crystal; symmetry; case; functional; remark; result
BaRh2B2; I4/mmm; (101) surface, 3.7 Å film; MACE-MPA-0 (machine-learned potential); -; surface energy per unit area 1.2 J m⁻²
Pd10CdNi; C2/m; -; DFT-HSE06; -; volume 15 Å^3/atom
AuCu3-type UPb3; Pm-3m; (111)-oriented surface, 10.9 Å film; DFT (LDA); not the ground state; net magnetization 0.6 μB/atom
Li2HfTiRh2Pb2; P-4m2; -; DFT-r2SCAN; -; "median optical excitation energy 2.868 eV; ΔE_mix vs. F-43m LiHfRhPb and F-43m LiTiRhPb 1.753 meV atom⁻¹"
Fe4Al3Ge; P4/mmm; Pb substituting for Al (site 2 of 2), 1 in 12; DFT-PBEsol; -; "average DOS within approximately ±0.4 eV of the Fermi level 1.008 states/eV per atom; spin polarization near the Fermi level -36.35 %; maximum local spin moment 0.685 μB"
ordered Sr0.5Ca1.5Zn; P4mm; point defect Al_Zn (next to 4 Ca and 4 Sr), 1 in 8; r²SCAN+D3(BJ)-ATM+SOC; -; substitution energy E_sub 0.1 eV
Zr5NiSb3; P63/mcm; point defect Sc_Zr (8-fold site), 1 in 20; PET-OMAD-S (machine-learned potential); -; substitution energy E_sub -0.1 eV
MgBiO3; R3; point defect Na_Mg (site 2 of 2), 1 in 8; DFT (LDA); -; "total spin moment per cell 0.977 μB; maximum local spin moment 0.139 μB"